Simulation summary

monoclinic La4Sb2N2Se in C2/m
functional: r2SCAN+rVV10
solar absorptance of an opaque sample: 71 %
light transmittance τv of a 10 nm layer: 55 %
width of the hyperbolic frequency range: 0.04 eV
interband ε2 averaged over 800–2500 nm: 1.9

CaAg2AlF8 in P2/m
functional: r2SCAN meta-GGA
site-averaged Ag spin moment (incl. induced contributions): 0.50 Bohr magnetons